| Compound | System | Functional | Remark | Result |
|---|---|---|---|---|
| bare (111) face of copper | (1-ethyl-1,4-cyclohexadiene)(ethylbenzene)ruthenium adsorbed on a full inhibitor layer of pyridine (bound by pyridine → C5H4N* + ½ H2; 4.7 per nm²), 10 Pa gas pressure, 1.48 nm² cell | transition-state theory on r2SCAN+rVV10 | not checked against measurements; with estimated vibrations | log10 θeq of the intact molecule at 250 °C, neglecting reactions -9.2 |
| OH-terminated monoclinic HfO2(-111) (2.3 terminal and 2.3 bridging OH nm⁻²) | 1.31 nm² supercell | HSE06-D3(BJ)//r2SCAN+rVV10 | the reference surface relaxed to a lower form | highest occupied level of the slab relative to vacuum -7.52 eV; vacuum-referenced conduction band minimum (CBM) of the slab -1.61 eV |
| 4H-SiC(0001) surface with each outermost Si atom capped by a single H | tetrakis(ethylmethylamido)hafnium adsorbed, 10 Pa gas pressure, 1.56 nm² cell | transition-state theory on ωB97M-V//r2SCAN+rVV10 | not checked against measurements; on the hexagonally stacked one of this polytype's two terraces | log10 θeq of the intact molecule at 250 °C, neglecting reactions -8.1 |
| bare (110) face of molybdenum | reaction C2H5O* → C2H5* + O* at a full inhibitor layer of ethanol (bound by EtOH → C2H5O* + ½ H2; 5.9 per nm²), 1.54 nm² supercell | transition-state theory on rev-vdW-DF2//r2SCAN+rVV10 | r2SCAN+rVV10 missed its lab check on layers' densities and losses; the reference surface relaxed to a lower form; the top and products are at different molecules of the layer; with estimated vibrations | Arrhenius activation energy Ea,f of the forward step, T = 250 °C 0.77 eV; 250 °C rate constant in the forward direction, as log10(k/s⁻¹) 6.1; log10(forward TOF / s⁻¹) at 250 °C, without the back reaction 6.1 |
| hydroxylated monoclinic ZrO2(-111), with 4.5 bridging OH per nm² | reaction Ru(acac)2(CO)2 → Ru(acac)(CO)2* + acac* (Ru(acac)2(CO)2 = bis(acetylacetonato)dicarbonylruthenium), 1.33 nm² cell, gas at 10 Pa | transition-state theory on optB88-vdW//r2SCAN+rVV10 | r2SCAN+rVV10 missed its lab check on sticking probabilities; a higher saddle may lie on the way; crowded by its periodic images; includes a rearrangement of the surface; the adsorbed molecule has a nearly broken bond | Arrhenius activation energy of the reaction from the adsorbed state at 250 °C 1.39 eV; log10 of the surface reaction rate constant relative to the adsorbed state, k in s⁻¹, T = 250 °C 0.7; log10(forward TOF / s⁻¹) at 250 °C, without the back reaction 0.7 |
| bare W(110) | reaction [C5H4N]* + Ru(tmm)(CO)3 → [C5H4N]Ru(tmm)(CO)2* + CO (Ru(tmm)(CO)3 = tricarbonyl(trimethylenemethane)ruthenium) at a full inhibitor layer of pyridine (bound by pyridine → C5H4N* + ½ H2; 4.7 per nm²), 1.48 nm² cell, gas at 10 Pa | transition-state theory on optB88-vdW//r2SCAN+rVV10 | not checked against measurements; from a constrained structure, not a true saddle; other bonds change too; with estimated vibrations | log10 of the surface reaction rate constant relative to the adsorbed state, k in s⁻¹, T = 250 °C -19.1 |
| germanium (100) surface, 2×1 dimer reconstruction, with one hydrogen atom on each dimer atom | reaction Ge-H* + Ru(EtCp)2 → Ge-Ru(EtCp)* + EtCpH (Ru(EtCp)2 = bis(ethylcyclopentadienyl)ruthenium), 1.28 nm² supercell | HSE06-D3(BJ)//r2SCAN+rVV10 | not checked against measurements | reaction energy before product desorption, relative to the separated reactants 0.55 eV; reaction energy from the separated reactants to the separated products 1.80 eV; product desorption energy 1.25 eV |
| bare (0001) face of ruthenium | reaction HfCp(NMe2)3 → C11H22HfN3* + H* (by C-H scission; HfCp(NMe2)3 = (cyclopentadienyl)tris(dimethylamido)hafnium) at a full inhibitor layer of butyltrihydroxysilane (bound by Si(nBu)(OH)3 → SiC4H11O3* + ½ H2; 5.1 per nm²), 1.57 nm² supercell | optB88-vdW//r2SCAN+rVV10 | not checked against measurements; from a constrained structure, not a true saddle | TS energy relative to separated reactants 6.07 eV; ΔE‡ (from the adsorbed state) 7.02 eV; increase in TS energy caused by the inhibitor, relative to the uninhibited surface, each at its best site 8.25 eV |
| amorphous WO3 with 4.1 OH per nm² (a model of tungsten's native oxide), carrying the product of Ru(PhEt)(Et-chd) → Ru(PhEt)* + Et-chd | reaction Ru(PhEt)* + H2 → Ru(H2)* + PhEt, 1.46 nm² supercell | r2SCAN+rVV10 | not checked against measurements; one patch of a glass that a learned potential made; the precursor's own reaction is doubtful | reaction energy from the separated reactants to the separated products 2.21 eV |
| Cu2O(100) model of the Cu native oxide, with 5.6 bridging OH sites per nm² | reaction O-[C6H11]* + Ru(EtCp)2 → O-Ru(EtCp)* + [C6H11]EtCp (Ru(EtCp)2 = bis(ethylcyclopentadienyl)ruthenium) at a full inhibitor layer of 3-hexyne (bound by hexyne + H* → C6H11*; 2.8 per nm²), 10 Pa gas pressure, 1.43 nm² cell | transition-state theory on optB88-vdW//r2SCAN+rVV10 | not checked against measurements; from a constrained structure, not a true saddle; with estimated vibrations | log10 of the surface reaction rate constant relative to the adsorbed state, k in s⁻¹, T = 250 °C -33.8 |
| clean TiN(100) surface | reaction Mo(cht)(CO)3 → C10H7MoO3* + H* (by C-H scission, on the surface's metal atoms; Mo(cht)(CO)3 = tricarbonyl(cycloheptatriene)molybdenum) at a full inhibitor layer of aniline (bound by aniline → C6H6N* + ½ H2; 4.5 per nm²), 10 Pa gas pressure, 1.78 nm² cell | transition-state theory on optB88-vdW//r2SCAN+rVV10 | not checked against measurements; from a constrained structure, not a true saddle; other bonds change too; the final products' energy is unknown; with estimated vibrations | log10 of the net turnover frequency in s⁻¹ at 150 °C, neglecting competing reactions -51.3; log10 of the net turnover frequency in s⁻¹ at 250 °C, neglecting competing reactions -42.1; log10 of the net turnover frequency in s⁻¹ at 350 °C, neglecting competing reactions -35.8 |
| H-terminated Si0.5Ge0.5(100)-(2×1) (one H per dimer atom) | reaction Si-H* + Hf(NMe2)4 → Si-NMe2* + HfH(NMe2)3 (Hf(NMe2)4 = tetrakis(dimethylamido)hafnium), 1.22 nm² supercell | HSE06-D3(BJ)//r2SCAN+rVV10 | not checked against measurements; one random arrangement of the alloy | reaction energy before product desorption, relative to the separated reactants -0.27 eV; product desorption energy 0.59 eV |